| Crystal | Space group | Case | Functional | Result |
|---|---|---|---|---|
| AgCd2AlS4 | I-42m | - | hybrid DFT (HSE06) | calculated Eg^dir 2.50 eV; calculated band-gap energy (incl. SOC) 2.46 eV |
| K2Ti2Si2O | I4/mmm | - | DFT (r2SCAN) | magnetic moment per atom 0.00 μ_B/atom |
| B3Os2 | P6_3/mmc | - | DFT (r2SCAN) | magnetic moment per atom 0.00 μ_B/atom |
| Zn8RhGe6AsO24 | P-1 | no spin | r2SCANh | calculated bandgap energy 2.53 eV |
| Cd2CuS4Zn | I-42m | - | hybrid DFT (HSE06) | calculated bandgap energy 0.62 eV |
| Sr8Ag7Cu(AsO4)8 | C2 | - | r2SCANh | magnetic moment per atom 0.00 μ_B/atom |
| SrLa2WO7 | Cmcm | - | hybrid DFT (HSE06) | atomic volume 15.1 Å³/atom |
| NOZr3 | R-3 | neutral missing nitrogen atom (v_{N}) | r2SCAN with the RPA's correction | N vacancy formation energy with RPA correction 3.45 eV |
| CsMo35P28Sb14 | P-6 | - | r2SCAN+rVV10 | magnetic moment per atom 0.00 μ_B/atom |
| SSnSr3 | Pnma | hydrogen interstitial defect (H_{i}) | the study of a defect (r2SCAN+rVV10, against HSE06's band edges) | E_form (mid-gap Fermi level, growth conditions favoring the defect) 0.40 eV |
| orthorhombic MgSiN2 | Pna21 | - | hybrid DFT (HSE06) | HSE06 Fermi surface complexity factor for electrons 1; HSE06 conduction-band effective mass in the light-mass direction 0.36 m_e; me* (HSE06, heaviest direction) 0.38 m_e; smallest HSE06-calculated vertical energy difference between the electron band and the next band near the CB edge 1.07 eV; assured n-type complexity factor calculated with the HSE06 hybrid functional 1; assured electron density-of-states effective mass (HSE06) 0.36 m_e |
| Mo3PbS6 (0001) | P-6m2 | - | r2SCAN+rVV10 | surface formation energy 0.19 J/m2 |